Compound, Symmetry, Theory, Result
Bi2SbAs, "R-3m, #166", r²SCAN+rVV10, field gradient Vzz (Bi) -0.06 ×10²¹ V/m²; field gradient's asymmetry (Bi) 0.00; quadrupole coupling size (Bi) 0.592 MHz; highest NQR line (Bi) 0.099 MHz; field gradient Vzz (Sb) 2.08 ×10²¹ V/m²; field gradient's asymmetry (Sb) 0.00
Ca3Ni8Cu, R3m, r2SCAN, field gradient Vzz (Cu) -0.45 ×10²¹ V/m²; field gradient's asymmetry (Cu) 0.00; quadrupole coupling size (Cu) 2.38 MHz; highest NQR line (Cu) 1.19 MHz
Ti5Si2Te, "I4/mcm, #140", r2SCAN, field gradient Vzz (Si) 2.47 ×10²¹ V/m²; field gradient's asymmetry (Si) 0.22; field gradient Vzz (Te) 9.10 ×10²¹ V/m²; field gradient's asymmetry (Te) 0.00
VZnCsP6O18, "P1, #1", r²SCAN+U, field gradient Vzz (Cs) 10.2 ×10²¹ V/m²; field gradient's asymmetry (Cs) 0.79; quadrupole coupling size (Cs) 0.846 MHz; highest NQR line (Cs) 0.169 MHz; field gradient Vzz (Zn) -1.30 ×10²¹ V/m²; field gradient's asymmetry (Zn) 0.54
CaGeSi, "P2/m, #10", r2SCAN, field gradient Vzz (Ge) -7.85 ×10²¹ V/m²; field gradient's asymmetry (Ge) 0.36; quadrupole coupling size (Ge) 37.2 MHz; highest NQR line (Ge) 6.14 MHz; field gradient Vzz (Si) -3.23 ×10²¹ V/m²; field gradient's asymmetry (Si) 0.31
C13H13NO5, Pc, r²SCAN+rVV10, field gradient Vzz (N) -2.76 ×10²¹ V/m²; field gradient's asymmetry (N) 0.10; quadrupole coupling size (N) 1.36 MHz; highest NQR line (N) 1.06 MHz
Mn16SiC4, "C2/m, #12", r2SCAN, field gradient Vzz (Si) -1.89 ×10²¹ V/m²; field gradient's asymmetry (Si) 0.36; field gradient Vzz (C) -1.35 ×10²¹ V/m²; field gradient's asymmetry (C) 0.62
HfTiPd6, P4/mmm, r2SCAN, field gradient Vzz (Hf) -0.39 ×10²¹ V/m²; field gradient's asymmetry (Hf) 0.00; quadrupole coupling size (Hf) 31.9 MHz; highest NQR line (Hf) 6.84 MHz; field gradient Vzz (Ti) 1.30 ×10²¹ V/m²; field gradient's asymmetry (Ti) 0.00
Au6PdMg, "P-6m2, #187", r2SCAN, field gradient Vzz (Mg) -0.26 ×10²¹ V/m²; field gradient's asymmetry (Mg) 0.00; quadrupole coupling size (Mg) 1.26 MHz; highest NQR line (Mg) 0.379 MHz; field gradient Vzz (Pd) 0.65 ×10²¹ V/m²; field gradient's asymmetry (Pd) 0.00
Pd5Y3, "P-62m, #189", r2SCAN, field gradient Vzz (Y) -5.14 ×10²¹ V/m²; field gradient's asymmetry (Y) 0.51
Sn3AgPd4Sr2, "P-4m2, #115", r2SCAN, field gradient Vzz (Sr) -0.98 ×10²¹ V/m²; field gradient's asymmetry (Sr) 0.88; quadrupole coupling size (Sr) 7.23 MHz; highest NQR line (Sr) 1.13 MHz; field gradient Vzz (Ag) 4.45 ×10²¹ V/m²; field gradient's asymmetry (Ag) 0.00
Y2CuGa5, I4mm, r2SCAN, field gradient Vzz (Y) -2.35 ×10²¹ V/m²; field gradient's asymmetry (Y) 0.36; field gradient Vzz (Cu) 3.52 ×10²¹ V/m²; field gradient's asymmetry (Cu) 0.00; quadrupole coupling size (Cu) 18.7 MHz; highest NQR line (Cu) 9.37 MHz